We ran the study of doping limits (r2SCAN, against HSE06's band edges) on Cs3AuGe4 (Pmmn, no. 59) and found that its E_C − E_F at the n-type doping limit is -0.40 eV.

We ran the study of doping limits (r2SCAN, against HSE06's band edges) on LaPN2 (C2/c, no. 15) and found that its E_C − E_F at the n-type doping limit is -0.44 eV, its p-type pinning energy relative to the VBM is 0.95 eV and its lower of the n-type and p-type doping limits is -0.44 eV.

When LaAs2P3 (P21/m, no. 11) is calculated with the study of doping limits (r2SCAN, against HSE06's band edges), the E_C − E_F at the n-type doping limit is -0.46 eV, the p-type pinning energy relative to the VBM is -1.14 eV and the lower of the n-type and p-type doping limits is -1.14 eV.

When Cu2SiTeS2 (Cmc21, no. 36) is calculated with the study of doping limits (r2SCAN, against HSE06's band edges), the E_C − E_F at the n-type doping limit is 0.76 eV, the p-type pinning energy relative to the VBM is -0.54 eV and the lower of the n-type and p-type doping limits is -0.54 eV.